Calculated properties

crystal; system; method; remark; result
antiparallel PtSe₂ homobilayer with the stacking sequence AbC CbA; sites lettered from the bottom, anions in capitals; rev-vdW-DF2; "not checked against measurements; sensitive to the choice of valence shells"; "total energy relative to the AbC AcB stacking 128.29 meV per unit cell; van der Waals gap (distance between facing atomic planes) 3.743 Å"
antiparallel bilayer of ZrSe2 with its upper layer shifted 5/12 of the cell's long diagonal from AbC CbA stacking; at -4% biaxial strain, sites lettered from the bottom, anions in capitals, AbC AcB is at 1/3; r2SCAN+rVV10; not checked against measurements; "total energy relative to the AbC AcB stacking 6.80 meV per unit cell; van der Waals gap (distance between facing atomic planes) 3.198 Å; potential step (top vacuum minus bottom vacuum) 61.4 mV"
midpoint configuration between AbC AcB and AbC BaC in antiparallel-stacked bilayer SnSe₂; at +2% biaxial strain, sites lettered from the bottom, anions in capitals; DFT (LDA); not checked against measurements; "total energy relative to the AbC AcB stacking 39.13 meV per unit cell; van der Waals gap (distance between facing atomic planes) 2.799 Å"